Q: What does a dielectric-dependent hybrid with spin–orbit coupling give for KxAg1−xNbO3 (x = 0.5)/SrxPb1−xTiO3 (x = 0.5), pseudomorphic on KTa0.5Sb0.5O3(001)?
A: The valence band offset ΔE_v (positive if lower in Sr0.5Pb0.5TiO3) is -0.619 eV, the theoretical band gap of K0.5Ag0.5NbO3 is 2.71 eV and the theoretical band gap of Sr0.5Pb0.5TiO3 is 2.61 eV.

Q: What does HSE06 with spin–orbit coupling give for AlxGa1−xN (x = 0.1875)/InxAl1−xN (x = 0.25), pseudomorphic on Al0.1875Ga0.8125N(10−10) (remark: this method failed a lab check: barrier for holes)?
A: The valence band offset ΔE_v (positive if lower in In0.25Al0.75N) is 0.193 eV.

Task: estimate the a dielectric-dependent hybrid with spin–orbit coupling result for BaZr0.75Ge0.25O3/PbHf0.75Ge0.25O3 on PbHf0.75Ge0.25O3(001).
Answer: valence band offset ΔE_v (positive if lower in PbHf0.75Ge0.25O3) -1.13 eV, theoretical band gap of BaZr0.75Ge0.25O3 5.53 eV and theoretical band gap of PbHf0.75Ge0.25O3 3.19 eV

Q: What does HSE06 with spin–orbit coupling give for germanium/In0.0625Al0.8125Ga0.125As, pseudomorphic on GaAs(110)?
A: The valence band offset ΔE_v (positive if lower in In0.0625Al0.8125Ga0.125As) is 1.07 eV, the theoretical band gap of Ge is 0.711 eV and the theoretical band gap of In0.0625Al0.8125Ga0.125As is 1.90 eV.

Q: What does HSE06 with spin–orbit coupling give for In0.1875Al0.0625Ga0.75N/InxGa1−xN (x = 0.0625), pseudomorphic on GaN(10−10) (remark: this method failed a lab check: barrier for holes)?
A: The valence band offset ΔE_v (positive if lower in In0.0625Ga0.9375N) is 0.0586 eV.

Q: What does a dielectric-dependent hybrid with spin–orbit coupling give for β-Al0.25In0.25Ga1.5O3/β-Al1.5In0.25Ga0.25O3, pseudomorphic on β-Ga2O3(−201) (remark: this method failed a lab check: barrier for holes)?
A: The valence band offset ΔE_v (positive if lower in β-Al1.5In0.25Ga0.25O3) is 0.313 eV.

Q: What does HSE06 with spin–orbit coupling give for germanium/AlxGa1−xAs (x = 0.375), pseudomorphic on GaAs(110)?
A: The valence band offset ΔE_v (positive if lower in Al0.375Ga0.625As) is 0.841 eV, the theoretical band gap of Ge is 0.711 eV and the theoretical band gap of Al0.375Ga0.625As is 1.81 eV.

Task: estimate the a dielectric-dependent hybrid with spin–orbit coupling result for PbHfxSn1−xO3 (x = 0.25)/barium zirconate, pseudomorphic on PbHf0.25Sn0.75O3(001).
Answer: valence band offset ΔE_v (positive if lower in BaZrO3) 0.894 eV, theoretical band gap of PbHf0.25Sn0.75O3 3.80 eV and theoretical band gap of BaZrO3 5.31 eV

Task: estimate the HSE06 with spin–orbit coupling result for InxAl1−xN (x = 0.0625)/AlxGa1−xN (x = 0.75), pseudomorphic on AlN(0001) (remark: this method failed a lab check: barrier for holes).
Answer: valence band offset ΔE_v (positive if lower in Al0.75Ga0.25N) 0.0689 eV

Q: What does a dielectric-dependent hybrid with spin–orbit coupling give for β-Al0.25In0.25Ga1.5O3/β-(InxGa1−x)2O3 (x = 0.125), pseudomorphic on β-Ga2O3(001) (remark: this method failed a lab check: barrier for holes)?
A: The valence band offset ΔE_v (positive if lower in β-In0.25Ga1.75O3) is -0.0101 eV.

Q: What does HSE06 with spin–orbit coupling give for germanium/GaAs0.0625P0.8125Sb0.125, pseudomorphic on GaAs(110)?
A: The valence band offset ΔE_v (positive if lower in GaAs0.0625P0.8125Sb0.125) is 0.640 eV, the theoretical band gap of Ge is 0.711 eV and the theoretical band gap of GaAs0.0625P0.8125Sb0.125 is 1.58 eV.

Q: What does a dielectric-dependent hybrid with spin–orbit coupling give for LaScO3/PbHfO3 on LaScO3(001)?
A: The valence band offset ΔE_v (positive if lower in PbHfO3) is -0.816 eV, the theoretical band gap of LaScO3 is 6.17 eV and the theoretical band gap of PbHfO3 is 3.45 eV.